Ti$_{2}$AlC (P6$_{3}$/mmc, #194), P bound to the Al vacancy, P coordinated by 6 Ti and 6 Al, vacancy formation energy included, P from PH$_{3}$ releasing H$_{2}$, removed Al referenced to elemental Al by RPBE on rescaled r2SCAN geometries (remark: not checked against measurements) -> solution energy (without zero-point energy) -0.49 eV, solution energy (with zero-point energy from r2SCAN) -0.69 eV
Ni(cyclo[C(CHCH3)CHCHCHCH]) adsorbed on Al-terminated Ni2Al3(10-11) by RPBE//rev-vdW-DF2 (remark: the same calculation in rev-vdW-DF2 missed its lab check) -> formation energy (against Ni(s), CH4(g) and H2(g)) 6.57 eV
4H-SiC (P63mc), P on C's site next to a vacancy of C, on the hexagonal site of C and the quasi-cubic site of C, net spin 1 μB at charge +2 and 0 μB at charge +1, in a metastable form at charge +2 by r2SCAN + one-dimensional multiphonon theory with HSE06 coupling (remark: such values missed their lab check badly, and real capture can be far faster) -> direct multiphonon capture cross-section at 300 K (hole capture at charge +1) 5.7e-17 cm²
β-Si3N4(0001) with 6.0 NH2 and 6.0 NH per nm², band of the C-H stretch of CH bonded to two C and Ru (4 modes per cell) at the reacting site after the step N-H* + Ru(EtCp)(dmpd) → N-Ru(EtCp)* + Hdmpd (dmpd = 2,4-dimethylpentadienyl), 1.5 nm² cell by rev-vdW-DF2 (remark: the product may have lower forms) -> mean length of the stretching bonds 1.091 Å
amorphous mixed oxide of indium, gallium and zinc in the atomic proportions 1:3:2, Ga atom (bonded to 4 O; 3.56 Å from the defect) at an O vacancy with one H 2.1 Å away (charge -1; as H on metal; the missing O was bonded to 1 In, 1 Ga and 1 Zn; the metals nearest to the vacant site are Zn at 1.5 Å, Ga at 1.6 Å, In at 2.4 Å, Ga at 3.1 Å and Zn at 3.3 Å) by r²SCAN (remark: not checked against measurements; a learned potential made the glass; the structure isn't a minimum in HSE06; metals trap two of the electrons, and in HSE06 such forms are almost never as stable as charge +1; without the cell's charged background, about 0.2 eV higher per unit of positive charge; with the core hole its sign may differ) -> initial-state Ga 1s binding-energy shift (relative to its element's mean in the defect-free film) 0.17 eV, initial-state Ga 1s binding-energy shift (relative to the same atom without the defect) 0.04 eV
wurtzite ZnO (P63mc), vacancy of Zn next to interstitial H, net spin 1 μB at charge 0 and 0 μB at charge -1 by r²SCAN (remark: depends on the cell's size) -> mass-weighted displacement ΔQ between the charge states (0/-1) 0.64 amu^½ Å, largest displacement of an atom between the charge states (0/-1) 0.04 Å
diffusion of germanium along the Σ5 (310)[001] symmetrical tilt grain boundary in body-centered cubic molybdenum by RPBE (remark: the same calculation in r2SCAN missed its lab check) -> migration barrier of the Ge interstitial or interstitialcy (along [001]) 1.13 eV, migration barrier of the Ge interstitial or interstitialcy (along [1-30]) 1.13 eV
wurtzite GaN with Cr on 8.33% of the cation sites, stress-free, one quasi-random Ga44Cr4N48 cell, single domain by HSE (remark: not checked against measurements) -> piezoelectric constant e33 0.84 C/m², piezoelectric constant e31 -0.43 C/m², piezoelectric constant e15 -0.21 C/m², piezoelectric constant e31,f of a clamped film -0.69 C/m²
Ta(CH$_{3}$)(NH)Cl* dissociation into Ta(CH$_{3}$)Cl* + NH* on the nitrogen-terminated (10$\bar{1}$1) surface of ε-TaN by rev-vdW-DF2 (remark: the saddle has no imaginary mode on a rigid slab) -> Ta-N distance in the transition state (breaking bond) 3.21 Å, net Bader charge on the adsorbate in the transition state -0.52 e, zero-point correction to the forward barrier 0.01 eV
the reaction Ni(dmap)2* → Ni(CH3N(CH3)CH2C(CH3)O)(dmap)* + H* on Ni/Si-terminated NiSi(111) precovered with 2.6 H per nm², 1.54 nm² cell, dmap: 1-dimethylamino-2-propoxide by RPBE//rev-vdW-DF2 (remark: the layer rearranges into a higher form than its reference, and a lower one may exist; the clean surface was searched harder than the layer) -> energy of the transition state less that on the clean surface, both relative to the gas 0.79 eV
bare α-quartz SiO2(0001), closed by siloxane bridges, reaction H2 → H* + H* (dissociative adsorption), 1.44 nm² cell by HSE06-D3(BJ)//r2SCAN+rVV10 with a ωB97M-V cluster correction (remark: not checked against measurements) -> adsorption energy before reaction (negative if bound) -0.05 eV
XeF2 adsorbed on bare β-Ga2O3(010), coverage 0.73 per nm², intact by HSE06-D3//r2SCAN+rVV10 (remark: not checked against measurements; the surface is metastable, as it has a lower form; at best metastable, as a reacted form is lower in r2SCAN+rVV10) -> adsorption energy (negative if bound) -1.11 eV